| crystal | space group | system | theory | remark | result |
|---|---|---|---|---|---|
| amorphous InZnO_x (In/Zn = 1/1) | - | In atom (bonded to 6 O; 3.24 Å from the defect) at interstitial H (charge -1; as H on metal; nearest metals Zn at 1.6 Å, Zn at 1.8 Å, In at 2.6 Å, In at 2.8 Å and Zn at 3.2 Å) | r2SCAN | not checked against measurements; a learned potential made the glass; usually not the lowest form at this charge; includes a lasting rearrangement of the glass; without the cell's charged background, about 0.2 eV higher per unit of positive charge; with the core hole its sign may differ | initial-state In 1s binding-energy shift (relative to its element's mean in the defect-free film) 0.08 eV; initial-state In 1s binding-energy shift (relative to the same atom without the defect) 0.07 eV |
| Ti2AlN MAX phase | - | crystal structure from r2SCAN | PBEsol | - | mean Fermi velocity 4.04 ×10⁵ m/s |
| aminated monoclinic HfO2(001), with 3.8 bridging NH2 and 3.8 bridging OH per nm² | - | etch step *Hf + *NH2 + HCl(g) + H2O(g) → *Hf-Cl + H2O(g) + NH3(g) (HCl turning NH2 into NH3, with H2O as the proton's relay), 1.06 nm² cell | HSE06-D3(BJ)//r2SCAN+rVV10 | not checked against measurements; the surface is metastable, as it has a lower form | co-adsorption energy of both molecules before reaction (negative if bound) -1.12 eV; reaction energy (from the separated reactants to the separated products) -0.29 eV; reaction energy (from the separated reactants to the separated products, at the best site found) -0.63 eV; reaction energy (from the separated reactants to the adsorbed products, before desorption) -1.84 eV |
| dissociation of adsorbed SiH3Cl into adsorbed SiH3 and Cl on W(110) | - | - | optB88-vdW//rev-vdW-DF2 | the same calculation in rev-vdW-DF2 missed its lab check; it probably has a faster way to split; only an estimate, as no saddle converged | activation barrier from the adsorbed reactant 0.21 eV; energy of the transition state relative to the gas-phase reactant -2.31 eV |
| yttrium aluminum nitride (YAl3N4) | Cm | Al-site Si (Si(Al)), ordered alloy, Wyckoff position 2a, coordinated by 4 N at an average distance of 1.96 Å | HSE06 | the host's gap may be too narrow; this method missed its lab check | transition level above valence band (+1/-1) 3.61 eV; transition level below conduction band (+1/-1) 0.13 eV |
| Cu_Si substitutional defect at the Σ5 (310)[001] symmetric tilt GB in NiSi2 (fluorite) | - | X_Si substitutional at the GB, distance to GB plane 2.1 Å, one X atom per 0.92 nm² | r2SCAN | not checked against measurements | segregation energy from a substitutional site in bulk NiSi2 (negative if bound) 0.40 eV |
| amorphous InZnO_x (In/Zn = 1/2) | - | O atom (bonded to 1 In and 3 Zn; 3.02 Å from the defect) at interstitial H (charge -1; as H on metal; nearest metals Zn at 1.6 Å, In at 2.0 Å, Zn at 2.3 Å, Zn at 2.8 Å and In at 3.3 Å) | LAK on r2SCAN geometries | such values missed their lab check; a learned potential made the glass; usually not the lowest form at this charge | quadrupole coupling C_Q of ¹⁷O -2.29 MHz |
| amorphous InGaO_x (In/Ga = 3/1) | - | O atom (bonded to 1 In and 2 Ga at 1.79 to 2.11 Å), defect-free quenched configuration #3 | HSE06 on r2SCAN geometries | such values missed their lab check; a learned potential made the glass | quadrupole coupling C_Q of ¹⁷O 5.28 MHz |
| ZrO2(-111) (monoclinic, clean surface) | - | N atom (bonded to 2 C and Hf) of intact adsorbed HfCp(NMe2)3, surface coverage 0.75 nm⁻² | r2SCAN+rVV10 | - | shortest bond length N-C 1.45 Å; longest bond length N-C 1.46 Å; bond length N-Hf 2.12 Å; height above the adsorbate-free surface's top heavy atom 2.3 Å |
| clean (0001) facet of Ru | - | reaction [C5H7O2]* + Ru(tmm)(CO)3 → [C5H7O2]Ru(tmm)(CO)2* + CO (Ru(tmm)(CO)3 = tricarbonyl(trimethylenemethane)ruthenium) at a full inhibitor layer of acetylacetone (enol) (bound by Hacac → C5H7O2* + ½ H2; 2.5 per nm²), 10 Pa gas pressure, 1.57 nm² cell | transition-state theory on r2SCAN+rVV10 | not checked against measurements; with estimated vibrations | log10 of the prefactor of the reaction from the adsorbed state in s⁻¹ (250 °C) 12.5; log10 of the rate constant of the reaction from the adsorbed state in s⁻¹ (250 °C) -2.8 |
| L12 ScRh3 | - | single-crystalline, (110) top surface, I ∥ [001], specularity parameter p = 0 at all surfaces | r2SCAN + a Boltzmann size-effect model | not checked against measurements; its bulk resistivity comes from a calculation that missed its lab check | square-wire resistivity at 295 K (5 nm wide) 31.2 μΩ cm; square-wire resistivity at 295 K (10 nm wide) 22.5 μΩ cm; square-wire resistivity at 295 K (20 nm wide) 18.2 μΩ cm |
| a shorted capacitor of tetragonal (P4mm) BaTiO3 (001) between TiC(001) electrodes | - | 17 cation planes thick, ending in TiO2, rock-salt TiC strained to fit the film, abrupt single-domain model, at the interface that the polarization points toward | r2SCAN+rVV10 | not checked against measurements; the electrode is strained by up to 8.2% | areal density of contacts from the film's Ti to the electrode's Ti 25.4 per nm²; shortest length of contacts from the film's Ti to the electrode's Ti 2.92 Å; mean length of contacts from the film's Ti to the electrode's Ti 2.92 Å |
| RhAl | Pm-3m | Ru on Rh's site | RPBE + defect scattering theory | not checked against measurements | residual resistivity in the dilute limit 1.02 μΩ cm per at.% |
| interstitial metal atom, Tl, in organosilicate low-k dielectric (SiCOH) with [CH3]/[Si] = 2/3 | - | E_F = (E_VBM + E_CBM)/2 | HSE06 on r2SCAN geometries | not checked against measurements; the glass is a bond-switching model | most stable charge state 1 e |
| isolated system of one neutral fluorine atom and one neutral sodium atom | - | state: lowest found, energy reference: free atoms | scalar-relativistic Hartree-Fock | not checked against measurements | interaction energy (0.8 Å apart) 59.86 eV; interaction energy (0.9 Å apart) 43.56 eV; interaction energy (1 Å apart) 28.55 eV; interaction energy (1.1 Å apart) 18.27 eV; interaction energy (1.2 Å apart) 10.19 eV; interaction energy (1.3 Å apart) 4.720 eV |
| gaseous AlCl(NH3)⁻ | - | doublet, in loosely held pieces, anion of: amminechloroaluminium | ωB97X-D3(BJ) | the ion is at best metastable | zero-point energy 1.009 eV; lowest harmonic wavenumber 80 cm-1; highest harmonic wavenumber 3589 cm-1 |